DFT-r2SCAN run on nitrogen diffusion along the Σ=13 (431)[-111] symmetric tilt boundary of body-centred cubic Mo (remark: this method missed its lab check) finished: relative energy of substitutional N, referenced to the most stable N state there = 0.70 eV, energy of the N interstitial relative to the lowest-energy N configuration there = 0.00 eV
PBEsol (partly with r2SCAN force constants) + T-matrix run on monoclinic hafnia, O vacancy, O_3c site, charge state q = +2 (remark: not checked against measurements; the defect's scattering is probably a little low; a charged defect's resonance can depend on the cell's size; the host's anharmonic force constants fit less well than usual; a lower structure may have been missed; this charge state may not be the stable one) finished: frequency of the lowest phonon-scattering resonance, sharp or broad, determined from scattering phase shifts = 5.2 THz
r2SCAN+rVV10//rev-vdW-DF2 run on the reaction Rh(acac)(cod)* → Rh(cyclo[CCH2CH2CHCHCH2CH2CH])(acac)* + H* on Rh(211) precovered with 5.6 CH3 per nm², 1.78 nm² cell, acac: acetylacetonate, cod: 1,5-cyclooctadiene (remark: the same calculation in rev-vdW-DF2 missed its lab check on clean surfaces' barriers; the clean surface was searched harder than the layer; the slab's lower magnetic state isn't used; it binds differently on the clean surface) finished: transition-state energy relative to that on the clean surface, both referenced to the gas phase = 2.73 eV
r2SCAN+rVV10 run on amorphous SiO2 with 4.1 OH per nm², band of the rock of CH3 bonded to Si (the highest in wavenumber of 3 such; 2 modes per cell) at the reacting site after the step O-H* + SiMe3(OMe) → O-SiMe2(OMe)* + CH4, 1.5 nm² cell (remark: not checked against measurements; one small patch, and a learned potential made the glass; the product may have lower forms) finished: out-of-plane IR intensity per cell = 51 km/mol
dielectric-dependent r2SCAN hybrid on r2SCAN geometries run on C (Fd-3m), interstitial C at the 30° Shockley partial, Burgers vector 1/6⟨112⟩, line along ⟨110⟩, glide plane (111), core structure: glide set, with its core atoms paired along the line, one defect per 10.1 Å of line (remark: the same calculation in r2SCAN missed its lab check in Si) finished: dislocation binding energy of the defect with charge 0, positive if attractive = 4.73 eV
HISS run on sapphire (aluminum oxide), Zr-for-Al substitution (ZrAl), spin-polarized, total moment 0 μB at charge state +1 and 1 μB at charge state 0 (remark: this method missed its lab check) finished: transition level ε(0/+1) measured from the VBM = 6.72 eV, transition level ε(0/+1) measured down from the CBM = 2.73 eV
PBEsol on rescaled r2SCAN geometries run on hexagonal rhenium (P63/mmc, #194), free-standing (10-11) nanofilm (thickness 1.9 nm), 18 atomic layers, both surfaces Re-terminated and cleaved 0.35 Å above the next layer, T = 300 K, transport along [1-210] (remark: not checked against measurements) finished: ballistic Landauer conductance per unit width at μ − E_F = -0.2 eV = 24.7 G₀/nm, ballistic Landauer conductance per unit width at μ − E_F = -0.1 eV = 24.9 G₀/nm, ballistic Landauer conductance per unit width at μ − E_F = +0.1 eV = 24.3 G₀/nm, ballistic Landauer conductance per unit width at μ − E_F = +0.2 eV = 25.4 G₀/nm
G0W0@ωB97X-D3(BJ)//ωB97X-D3(BJ) run on gaseous GaH(NEtMe), name: (ethylmethylamido)hydridogallium (remark: not checked against measurements) finished: ionization energy of occupied level 1, counted from the highest, degenerate levels grouped = 7.7 eV, ionization energy of occupied level 2, counted from the highest, degenerate levels grouped = 8.4 eV, ionization energy of occupied level 3, counted from the highest, degenerate levels grouped = 10.9 eV, ionization energy of occupied level 4, counted from the highest, degenerate levels grouped = 11.4 eV, ionization energy of occupied level 5, counted from the highest, degenerate levels grouped = 12.6 eV, ionization energy of occupied level 6, counted from the highest, degenerate levels grouped = 12.7 eV
DFT-HSE06 run on cobalt-doped wurtzite ZnO (4.17% of cation sites), zero stress, one Zn46Co2O48 special quasirandom structure (SQS) (remark: the same calculation in r2SCAN+rVV10 missed its lab check) finished: high-frequency relative permittivity ε_∞ perpendicular to c = 3.73, ε_zz^∞ (z ∥ c) = 3.79
DFT-r2SCAN run on amorphous phase of In-Ga-Zn-O with 2:1:3 cation stoichiometry, O atom (bonded to 2 In and 2 Zn; 2.71 Å from the defect) at an O vacancy with one H 3.7 Å away (charge +1; as H on metal; the missing O was bonded to 3 In and 2 Zn; the metals nearest to the vacant site are Zn at 2.2 Å, In at 2.2 Å, In at 2.3 Å, In at 2.5 Å and Zn at 2.5 Å) (remark: not checked against measurements; a learned potential made the glass; without the cell's charged background, about 0.2 eV higher per unit of positive charge; with the core hole its sign may differ) finished: initial-state oxygen 1s core-electron binding energy minus its mean value in the film without defects = -0.34 eV, O 1s binding energy shift in the initial-state approximation, relative to the same atom without the defect = 0.01 eV
a mean-field microkinetic model on optB88-vdW//rev-vdW-DF2 (worse than guessing on published processes) run on thermal ALD of NiSi on Ni/Si-terminated NiSi(010) (axes b < a < c) from NiCp2, then SiH3CH3, doses: 10 Pa for 2 s then 100 Pa for 10 s, with 5 s purges (remark: this model missed its lab check; growth from the precursor alone may be false; the model has no sink for the precursor's carbon, so any that stays limits growth; no growth of NiSi, with solid C favoured; that may be false, as this functional puts deposition too far uphill; not yet steady) finished: net areal density of Ni atoms added per cycle at 200 °C = 0.00 atoms/nm², net areal density of Si atoms added per cycle at 200 °C = 0.00 atoms/nm²
DFT-r2SCAN run on Ag atom dissolved interstitially in amorphous Ir45Ta55, relaxed from the largest voids, site-averaged (remark: not checked against measurements; a learned potential made the glass; other atoms move most in some hops) finished: saddle-point energy of the lowest-barrier hop relative to bulk Ag = 3.55 eV
r2SCAN-D4/SMD//B3LYP-D4 run on Ge–Ge oxidation in Ge(OH)2F–GeH3 (Ge cluster model) by CH3CO3H(aq), stepwise oxidation mechanism, 3 additional explicit waters, etchant concentration 1 mol/L (remark: this method missed its lab check; the change with temperature is unreliable; ωB97M-V's barriers for Ge and SiGe are far above those from measured etch rates) finished: log10 of the Eyring rate constant per bond (s⁻¹) at 80 °C and 1 M etchant = 3.7
DFT-PBEsol run on bare Ru(0001), band of the twist of CH2 bonded to three Ru (mixed with the antisymmetric Ru-C stretch of CH2 bonded to three Ru; one mode per cell) at the reacting site after the step Me* → CH2* + H* (earlier: Me is adsorbed alone), 1.0 nm² cell (remark: not checked against measurements; the product may have lower forms) finished: out-of-plane IR intensity per cell = 0.0 km/mol
PBEsol on rescaled r2SCAN geometries run on an extra H atom in amorphous W64B20N16, mean over cells, without zero-point energy (remark: not checked against measurements; for H in metallic glasses such barriers are mostly above the measured ones; a learned potential made the glass) finished: energy barrier to permeation per permeating atom measured from gas-phase H2 = 0.68 eV, diffusion activation energy = 0.90 eV
PBEsol ΔSCF on r2SCAN+rVV10 geometries run on bare W(110) slab, Ta atom (bonded to 5 N, and to 3 W of the surface) of intact adsorbed Ta(NMe2)5, θ = 0.88 nm⁻² (remark: not checked against measurements; partly dissociated, with a bond stretched by over 18%; at best metastable, as a reacted form is lower; less sure for a transition metal in a compound) finished: core-level Ta 4f7/2 binding-energy shift (relative to Ta bonded to 5 N in gaseous Ta(NMe2)5, after adding the adsorbate-free surface's work function) = -0.37 eV
DFT-HSE06 run on Si vacancy near the nitrided SiO2/4H-SiC interfaces on both polar faces, 5.8 Å into the 4H-SiC from interface 1, the Si face, (0001), of 4H-SiC against nitrided SiO2, at a site bonded to 4 C (remark: one site in one model; the defect moves or rebonds away from this site; this method missed its lab check) finished: (0/-1) charge transition level above the VBM of 4H-SiC = 2.09 eV, 0/-1 ionization level below the CBM of 4H-SiC = 1.04 eV, 0/-1 trap level above the valence band edge of amorphous SiO2 = 4.59 eV, (0/-1) charge transition level below the CBM of amorphous SiO2 = 2.89 eV
DFT-PBEsol run on Ruddlesden-Popper Sr5Ti4O13 with 1 La for Sr and 1 Sc for Ti in 2 formula units, lowest arrangement found, stress-free, space group P1, the ideal Ruddlesden-Popper cell's axes a ≤ b (remark: not checked against measurements) finished: a-axis length = 3.898 Å, length of lattice vector b = 3.904 Å, c = 36.015 Å, formula unit volume V_fu = 274.01 Å^3, mean octahedron–anion–octahedron bond angle = 169.0 °, maximum lattice angle deviation from 90° = 0.1 °
DFT-r2SCAN run on amorphous GaZnO_x (Ga/Zn = 5/1), O atom (bonded to 3 Ga; 3.27 Å from the defect) at an O vacancy holding one H (charge -1; as H on metal; the missing O was bonded to 3 Ga; nearest metals Ga at 1.9 Å, Ga at 2.0 Å, Ga at 2.5 Å, Ga at 2.9 Å and Zn at 3.0 Å) (remark: not checked against measurements; a learned potential made the glass; metals trap two of the electrons; includes a lasting rearrangement of the glass; without the cell's charged background, about 0.2 eV higher per unit of positive charge; with the core hole its sign may differ) finished: initial-state oxygen 1s core-electron binding energy minus its mean value in the film without defects = -0.12 eV, O 1s binding energy shift in the initial-state approximation, relative to the same atom without the defect = 0.23 eV
HSE06 on r2SCAN geometries run on amorphous InZnO_x (In/Zn = 1/1), In atom (bonded to 5 O; 3.39 Å from the defect) at interstitial H (charge -1; as H on metal; nearest metals In at 1.9 Å, Zn at 2.0 Å, In at 2.2 Å, In at 3.0 Å and In at 3.4 Å) (remark: such values missed their lab check, which had only other elements; a learned potential made the glass; usually not the lowest form at this charge; includes a lasting rearrangement of the glass) finished: indium-115 quadrupolar coupling C_Q = -166 MHz
DFT-r2SCAN run on 4H-SiC (P63mc), Mg on Si's site next to Si on C's site, 4H polytype, charge +3, Cs symmetry, local vibrational mode: the 3rd highest of 4, mostly of atoms other than the defect's Si, in a phonon gap (remark: its lab check passed, but had no case like this) finished: wave number within the harmonic approximation = 667 1/cm, harmonic vibrational frequency with carbon-13 substituted for carbon-12 at a neighbouring site 1.97 Å from the defect's silicon atom = 656 1/cm
rev-vdW-DF2//r2SCAN+rVV10 run on Ta(NMe2)5 adsorbed on a free monolayer of WS2, coverage 0.72 per nm², intact (remark: not checked against measurements) finished: adsorption energy, defined as E(adsorbate/surface) − E(surface) − E(free adsorbate) = -0.75 eV
DFT-HSE06 run on wurtzite gallium(III) nitride (P63mc, #186), Li–B complex (LiGa–BGa), spin-polarized, total moment 0 μB at charge state 0 and 1 μB at charge state -1 (remark: the same atoms are lower as another defect; a lower electronic state was found; one vibration describes it poorly; such values missed their lab check) finished: HR factor, q = 0, starting at the q = -1 geometry = 22, accepting-mode phonon energy ħΩ for charge state 0, along the 0/-1 configuration coordinate = 52 meV, accepting-mode phonon energy ħΩ for charge state -1, along the 0/-1 configuration coordinate = 54 meV
DFT-HSE06 run on cubic ordered AlSb0.125As0.875 (F-43m, #216), Sn-for-Sb substitution (SnSb), alloy with ordered site occupancies (remark: a lower state may be missing; not checked against measurements) finished: transition level ε(−1/0) measured from the VBM = 0.73 eV, transition level ε(−1/0) measured down from the CBM = 0.93 eV